Within PBE, Mo₆IrSi [Pm3̄, no. 200] is found to have a compression modulus of 266 GPa.